At the r2SCAN+rVV10 level, the reaction [C6H6N]* + Ru(tmm)(CO)3 → [C6H6N]Ru(tmm)(CO)2* + CO (Ru(tmm)(CO)3 = tricarbonyl(trimethylenemethane)ruthenium) at a full inhibitor layer of aniline (bound by aniline → C6H6N* + H*; 1.4 per nm²), less one molecule per cell, on dehydrated amorphous SiO2 with 1.4 free OH groups per nm² and strained, exposed Si atoms (1.45 nm² supercell) (remark: not checked against measurements; an unconfirmed saddle; one patch of a glass that a learned potential made; the slab has a lower form) shows a transition-state energy (relative to the separated reactants) of 1.43 eV and an activation barrier (from the adsorbed state) of 2.10 eV.
At the rev-vdW-DF2//r2SCAN+rVV10 level, the reaction [C4H10O3P]H* + HfI4 → [C4H10O3P]HfI3* + HI at a full inhibitor layer of butylphosphonic acid (bound by BuPO3H2 → PC4H10O3* + ½ H2; 5.4 per nm²) on bare (110) face of tungsten (1.48 nm² supercell) (remark: not checked against measurements; from a constrained structure, not a true saddle) shows a transition-state energy (relative to the separated reactants) of 3.92 eV and an activation barrier (from the adsorbed state) of 4.49 eV.